Simulation summary

G-La2Si2O7 by r²SCAN -> density 4.69 g/cm³, energy above competing phases 5 meV/atom, cohesive energy 6.86 eV/atom; vs measured: density 4.85 g/cm³ (monoclinic)
body-centered cubic V, ISPIN = 1 by r2SCAN+rVV10 -> density 6.43 g/cm³, cohesive energy 4.93 eV/atom, states at Fermi level 1.651 per eV per atom; vs measured: V (Im-3m): density 6 g/cm³ (298 K); V (bcc, Im-3m): cohesive energy 502 kJ/mol, or 5.2 eV per atom (enthalpy of atomization)
Ag4Ta7VF48 (P1) by r2SCAN+D4 -> density 5.14 g/cm³, energy above competing phases 0 meV/atom
Mn2GaO4 (Imma) by r2SCAN+U -> density 5.25 g/cm³, energy above competing phases 21 meV/atom
24R-SiC (R3m) by r²SCAN -> density 3.23 g/cm³, energy above competing phases -294 meV/atom, cohesive energy 6.44 eV/atom; vs measured: SiC (4H, P63mc): density 3.2 g/cm³; SiC (phase not stated): cohesive energy 6.34 eV per atom
Ag2BeGeS4 (I-4) by r2SCAN+rVV10 -> density 4.53 g/cm³, energy above competing phases -2 meV/atom, cohesive energy 3.86 eV/atom
cubic Laves phase HfW2 by r²SCAN -> density 16.62 g/cm³, energy above competing phases -166 meV/atom, cohesive energy 7.60 eV/atom, states at Fermi level 0.36 per eV per atom; vs measured: density 17.03 g/cm³ (Cu2Mg type)
Mg3Ta4O12F2 (R-3m) by r²SCAN -> density 6.37 g/cm³, energy above competing phases 191 meV/atom, cohesive energy 6.52 eV/atom
SrTa44B90 (C2/m) by r²SCAN -> density 12.08 g/cm³, energy above competing phases 85 meV/atom, cohesive energy 7.39 eV/atom, states at Fermi level 0.29 per eV per atom
Mg3HgTe4 (R3m) by r2SCAN+rVV10 -> density 4.82 g/cm³, energy above competing phases 7 meV/atom, cohesive energy 2.83 eV/atom
Ru2Sn (Pnma) by r2SCANh -> density 11.48 g/cm³, energy above competing phases 227 meV/atom
beta-HgS by r²SCAN -> density 7.42 g/cm³, energy above competing phases 31 meV/atom, cohesive energy 1.92 eV/atom, states at Fermi level 0.00 per eV per atom; vs measured: density 7.73 g/cm³ (cubic, black, 293 K), cohesive energy 95 kcal/mol, or 2.06 eV per atom (four-coordinate structure)
ZrTaZn6 (P4/mmm) by r²SCAN -> density 8.89 g/cm³, energy above competing phases 49 meV/atom, cohesive energy 3.00 eV/atom, states at Fermi level 0.46 per eV per atom
CuHgInTe3 (C2221) by r²SCAN -> density 6.60 g/cm³, energy above competing phases 2 meV/atom, cohesive energy 2.57 eV/atom
Ag2CdGeTe4 (I-4) by r2SCAN+rVV10 -> density 5.96 g/cm³, energy above competing phases 4 meV/atom, cohesive energy 2.87 eV/atom
Nb3Ni2 (I4/mmm) by r2SCAN+rVV10 -> density 8.79 g/cm³, energy above competing phases 109 meV/atom, cohesive energy 6.11 eV/atom, states at Fermi level 0.85 per eV per atom